Computed values

[PBEsol] La4Cu3Ge [Pmm2, No. 25], +2.4% biaxial strain in the (001) plane, other dimensions held: nearest-neighbor distance averaged over all atoms = 2.839 Å, minimum first-shell distance around La = 3.037 Å, longest La bond length in the first coordination shell = 3.204 Å
[r2SCAN] Ba2Sr2SbBr5 [Immm]: crystallographic density D_x = 4.140 g/cm^3, nearest-neighbor distance averaged over all atoms = 3.179 Å, unit cell dimension a = 4.814 Å, unit-cell parameter b = 8.768 Å, cell length c = 18.46 Å, mean Sr–neighbor distance (6 nearest neighbors) = 3.207 Å
[PBEsol] SrCaPd2O6 [Amm2] (remark: doubtful): static dielectric constant κ = 16.0
[PBEsol] MgBeZn4S6 [P3m1, No. 156]: orientationally averaged effective hole mass (harmonic average) = 0.507 mₑ, G_H = 31.84 GPa, modulus of elasticity (Hill average) = 83.87 GPa, elastic stiffness c11 = 125.2 GPa, elastic stiffness c12 = 53.69 GPa
[SCAN+rVV10] BaRu2Sn [R-3m, No. 166]: V/N = 26.2 Å^3/atom
[GFN1-xTB (tight binding)] WSSe [P-6m2, No. 187], +3.6% shear strain between [1-100] and [0001] (remark: doubtful: it relaxed to a cell whose proportions differ from the given one's by over 8%): E(ε) − E(0) = 1.034 meV atom⁻¹, τ = 0.476 GPa
[SevenNet-0 (machine-learned potential)] Ba2Ca2O2SeTe [P3m1, No. 156] (remark: without LO-TO splitting): highest Γ-point phonon frequency = 542 cm^-1
[PBEsol] In2Ga4SbP5 [Cm, No. 8]: calculated E_g = 0.00 eV
[PBEsol] Mo3Ru [P2/m, No. 10], on the lattice of Mo3Ag: N(E) within ~0.2 eV of E_F = 1.184 states/eV per atom, avg. Fermi velocity v_F = 3.720 10⁵ m/s
[LDA] SnSi7C8 [R3m, No. 160]: V/N = 10.8 Å^3/atom
[MS-PBEl] Ga2O [P63mc]: formation enthalpy = -0.73 eV/atom [experiment: Ga2O (phase not stated): formation enthalpy = -82 kcal/mol (298 K)]
[AM05] TiTa2W3 [Amm2, No. 38]: calculated E_g = 0.00 eV
[r2SCAN] BaCu2GeS3Se [P1, No. 1], -2% biaxial strain in the (100) plane: unit cell dimension a = 6.173 Å, unit-cell parameter b = 6.139 Å, cell length c = 6.163 Å, crystallographic density D_x = 4.726 g/cm^3, nearest-neighbor distance averaged over all atoms = 2.367 Å, minimum first-shell distance around S = 2.215 Å
[r2SCAN] SrPb5Te6 [C2/m, No. 12]: V/N = 35.5 Å^3/atom
[HSE06] BaSrZn2Sn2 [P-3m1, No. 164]: formation enthalpy = -0.59 eV/atom
[HSE06] AuGeAs [P3m1]: formation enthalpy = 0.16 eV/atom